r2SCAN+rVV10 gives PCl3 on clean C54-TiSi2(001) (non-dissociative adsorption, θ = 0.64 nm⁻²) (remark: the thin slab distorts; the surface is metastable, as it has a lower form; at best metastable, as a reacted form is lower in r2SCAN+rVV10) a net charge of the adsorbed species by Bader partitioning of -0.41 e and an adsorbate-induced work function change of 0.34 eV.
r2SCAN with semicore states predicts that an In atom (bonded to 6 O at 2.09 to 2.32 Å) in amorphous 2:1:2 indium-gallium-zinc oxide (pristine structure from quench run 2) (remark: such values missed their lab check, which had only other elements; a learned potential made the glass) has a QCC C_Q for In-115 of 188 MHz.
rev-vdW-DF2//r2SCAN+rVV10 predicts that the ligand transfer F* + SiHCl(CH3)2 → Cl* + SiHF(CH3)2, which hands Cl to a top Y atom (originally bonded to 8 F) on YF3(010) surface (cell area 1.66 nm²) (remark: r2SCAN+rVV10 missed its lab check on barriers) has an activation barrier relative to the adsorbed state of 0.77 eV, an E_TS − E_separated reactants of 0.28 eV, a barrier for the reverse step, starting from the adsorbed products of 1.08 eV and an effective activation energy E_a,eff (largest uphill climb from any state to a later one, desorption included) of 0.77 eV.
ωB97X-D3(BJ) gives gaseous TiCp(NH2)2⁺ (singlet, cation of: diamido(cyclopentadienyl)titanium) a distance from the Ti centre to the nearest ligand C atom of 2.296 angstrom, a max. central atom-ligand distance d(Ti-C) of 2.322 angstrom, a centre-to-ligand Ti–N distance of 1.849 angstrom, a ∠(Cp_cent–Ti–N) of 120 degrees and a N-Ti-N bond angle of 117 degrees.
r2SCAN with HSE06 band edges predicts that a Na-for-Si substitution (Na_Si) in beta-trisilicon tetranitride (P63/m) (remark: the host's gap may be too narrow) has an E(0/-) - E_VBM of 1.28 eV, an E_CBM - E(0/-) of 4.49 eV, an E(-/2-) - E_VBM of 1.86 eV and an E_CBM - E(-/2-) of 3.91 eV.
PBE0-D3(BJ)/SMD//B3LYP-D4 with 12 explicit outer waters gives the loss of H⁺ from the neutral complex [Si(OH)4] to give [SiO(OH)3]⁻ in water (remark: the same calculation in ωB97M-V/SMD missed its lab check; the method's mean absolute error on like measurements is 2.2 log units) a dissociation constant (pKa, 25 °C) of 7.7.
HISS gives oxygen vacancy with 2 incorporated fluorine atoms near the interface of amorphous Al2O3 on amorphous InGaZnO4 (z = 5.1 Å into amorphous Al2O3, with z = 0 at interface 1) (remark: one site in one model; shallow levels aren't counted) a stable charge state across the a-InGaZnO4 band gap of 0.00 e.
harmonic transition-state theory on rev-vdW-DF2 gives the reaction MoI* + H* → Mo* + HI* on Mo/N-terminated β-Mo2N(001) (remark: this method missed its lab check on barriers; only an estimate, as no saddle converged) a lg(k_f/s⁻¹) at 200 °C, site-normalised, unit coverages of -11.3, a lg(k_f/s⁻¹) at 300 °C, site-normalised, unit coverages of -7.0, a lg(k_f/s⁻¹) at 400 °C, site-normalised, unit coverages of -4.0 and a common logarithm of the rate constant of the back reaction in s⁻¹ per site, at 300 °C and unit coverages of 11.4.